{"compound": "rhombohedral MgMnO3", "space_group": "R-3, rhombohedral", "method": "r2SCAN+rVV10", "K0 [GPa]": 189}
{"compound": "Y2Ge5", "space_group": "Pmmn", "system": "(112) surface", "method": "RPBE", "E_ads(H) from RPBE [eV]": -0.01}
{"compound": "InP", "method": "r2SCAN", "K0 [GPa]": 68, "expt.": "bulk modulus = 71.1 GPa (zincblende, ultrasonic)"}
{"compound": "Ag16Hg7RuSi8O32", "space_group": "P1", "method": "r2SCANh", "formation energy from the elements [eV per atom]": -1.24}
{"compound": "monoclinic ZnTiNb2O8", "space_group": "C2/c, monoclinic", "method": "r2SCAN", "ρ_calc [g/cm3]": 5.35, "energy relative to competing phases [meV per atom]": 5, "cohesive energy [eV per atom]": 6.29}
{"compound": "orthorhombic Ba2SiO4", "method": "G₀W₀@r2SCAN, before the exciton", "calculated fundamental gap from G0W0 without electron–hole interaction [eV]": 7.48}
{"compound": "monoclinic Ca3RhSn3", "space_group": "C2/m, monoclinic", "method": "r2SCAN", "shear modulus G [GPa]": 27, "Young's modulus [GPa]": 69}
{"compound": "tetragonal ZnBe3Te4(102) surface", "space_group": "I-42m, tetragonal", "method": "r2SCAN", "surface energy σ [J/m2]": 0.40}
{"compound": "TaWB", "space_group": "Fmmm", "method": "r2SCAN", "volume per atom [Å^3/atom]": 12.9}
{"compound": "CdAl2Se4", "space_group": "Fd-3m", "method": "DD-r2SCANH with spin-orbit coupling", "DD-r²SCANH Eg(min. direct) − Eg(fundamental) [eV]": 0.00}
{"compound": "trigonal Hf3C2N", "space_group": "P-3m1, trigonal", "system": "point defect Ga_i", "method": "r2SCAN", "remark": "with one N atom pushed out of its site, with the framework broken", "Ga–host binding energy for a single guest atom [eV]": -8.15}
{"compound": "triclinic V9O17(10-4) surface", "space_group": "P-1, triclinic", "method": "r2SCAN+U", "energy of adsorption of NH3 at a metal or metalloid ion site [eV]": -1.71}